Calculated properties

Q: What does r2SCAN+rVV10 give for cubic AlErF6 in Fm-3m, #225 (remark: 4f moments left out)?
A: The total magnetic moment per atom is 0.0 μB per atom.

Q: What does r²SCAN give for Cu3Si2 in R-3m?
A: The total magnetic moment per atom is 0.0 μB per atom.

Task: estimate the r2SCAN+rVV10 result for Sc4SnS2 in Cmcm.
Answer: total magnetic moment per atom 0.0 μB per atom

Task: estimate the r²SCAN result for Ce2Ir12Ge7 in P-6 (remark: the magnetic order is undecided).
Answer: total magnetic moment per atom 0.0 μB per atom

Task: estimate the r²SCAN result for orthorhombic BaCu2Mg5 in Immm, #71.
Answer: total magnetic moment per atom 0.0 μB per atom

Q: What does r²SCAN give for tetragonal Ag2KPS4 in I-42m, #121?
A: The total magnetic moment per atom is 0.0 μB per atom.

Task: estimate the r2SCAN+rVV10 result for L21 Ni2SnTi.
Answer: total magnetic moment per atom 0.0 μB per atom

Q: What does r2SCAN+U give for Zn16TiW7O32 in C2?
A: The total magnetic moment per atom is 0.0 μB per atom.

Q: What does r²SCAN give for tetragonal As2Ni2Sr in I4/mmm, #139?
A: The total magnetic moment per atom is 0.0 μB per atom.

Task: estimate the r²SCAN result for Zr6ZnGa in P4/mmm.
Answer: total magnetic moment per atom 0.0 μB per atom

Task: estimate the r2SCANh result for cubic GeMg26Se27 in Fm-3m, #225.
Answer: total magnetic moment per atom 0.0 μB per atom

Task: estimate the r²SCAN result for monoclinic Ca4O11Ti4 in Pm, #6.
Answer: total magnetic moment per atom 0.1 μB per atom